Calculated properties

(11-20)-oriented RuMo surface in P-6m2, #187, 6.8 Å thick | PBEsol | vacuum work function 4.2 eV
Cr2GaC MAX phase in P63/mmc, (11-20) surface, 5.7 Å film | PBEsol (remark: doubtful) | vacuum work function 4.3 eV
(111)-oriented NaTl-type CdLi surface, 11.5 Å thick | PBEsol | vacuum work function 3.9 eV
(11-20)-oriented AlAg surface in P-6m2, #187, 4.4 Å thick | PBE | vacuum work function 4.4 eV
InSb, (110) thin film, thickness of about 12 Å, with substitution of the outermost Sb by N | PBEsol | vacuum work function 4.0 eV
rock-salt SnTe in Fm-3m, (110) surface, 6.8 Å film | LDA | vacuum work function 4.6 eV; vs experiment: SnTe (Fm-3m): work function 5.1 eV (8e+20 carriers per cm³, p-type, from Al-Al2O3-SnTe junction, tunnelling)
(110)-oriented Al2NiRu surface in P4/mmm, #123, 8.4 Å thick | PBEsol | vacuum work function 4.9 eV
TiCrC2 in R-3m, (11-20) surface, 5.9 Å film | PBEsol (remark: doubtful) | vacuum work function 4.4 eV
(10-10)-oriented AuPt surface in R-3m, #166, 6.6 Å thick | PBEsol | vacuum work function 5.7 eV
(101)-oriented MnFe surface in P4/mmm, #123, 11.9 Å thick | PBEsol (remark: doubtful) | vacuum work function 5.2 eV
CrTiSb2, (10-10) thin film, thickness of about 14 Å, with substitution of the outermost Sb by Bi | LDA | vacuum work function 4.8 eV
(001)-oriented Ta2HfSi6 surface in C222, #21, 6.6 Å thick | PBE | vacuum work function 4.1 eV
(010)-oriented KSb surface in P2_1/c, #14, 14.2 Å thick | PBE | vacuum work function 3.1 eV
(11-20)-oriented NiAs-type SnPt surface in P6_3/mmc, #194, 6.2 Å thick | r²SCAN | vacuum work function 4.7 eV
(010)-oriented CoFe3 surface in Cmmm, #65, 6.0 Å thick | PBE | vacuum work function 4.8 eV
(11-20)-oriented Nb2CN surface in R-3m, #166, 9.4 Å thick | PBEsol | vacuum work function 3.8 eV
(010)-oriented NbWO4 surface in Cmmm, #65, 7.0 Å thick | PBEsol | vacuum work function 5.3 eV
CdO in Fm-3m, (110) surface, 9.9 Å film | BLYP (remark: doubtful) | vacuum work function 4.9 eV
(001)-oriented rock salt HfC surface in Fm-3m, #225, 20.9 Å thick | r²SCAN | vacuum work function 4.1 eV; vs experiment: HfC (Fm-3m): work function 3.4 eV
(010)-oriented TiZrSi2 surface in P2_1/m, #11, 5.5 Å thick | PBEsol | vacuum work function 3.9 eV
(001)-oriented Si-II surface, 22.4 Å thick | PBE | vacuum work function 4.4 eV; vs experiment: Si (Fd-3m): work function 4.85 eV (single crystal, (001) face, 2x1 reconstructed clean surface)
rock-salt YBi in Fm-3m, (001) surface, 9.4 Å film | WC | vacuum work function 3.9 eV
(100)-oriented NbTaN2 surface in Imm2, #44, 7.4 Å thick | rev-vdW-DF2 | vacuum work function 4.5 eV
Re in P63/mmc, (0001) surface, 4.5 Å film | WC | vacuum work function 4.9 eV; vs experiment: Re (hcp, P63/mmc): work function 5.5 eV ((0001) face, highest reported value)
WAl12 in Im-3, (001) surface, 11.4 Å film | PBE | vacuum work function 4.0 eV
Al, (110) thin film, thickness of about 10 Å, with substitution of the outermost Al by Cu | PBE | vacuum work function 4.2 eV
(110)-oriented RuGe surface in Pm-3m, #221, 8.6 Å thick | PBEsol | vacuum work function 4.9 eV
HfSeTe in P3m1, #156, atomically thin sheet, 3 layers thick | PBE+D3(BJ) (remark: doubtful) | vacuum work function 4.7 eV
(010)-oriented NiPtGeSi surface in P2_1/m, #11, 7.1 Å thick | PBEsol | vacuum work function 4.8 eV
Ag2CuSn in Pm, (010) surface, 11.5 Å film | PBEsol | vacuum work function 4.6 eV
(001)-oriented orthorhombic FeB4 surface, 7.5 Å thick | PBE (remark: doubtful) | vacuum work function 5.4 eV
TiPtSe2Te2, sheet | PBE (remark: doubtful) | vacuum work function 5.0 eV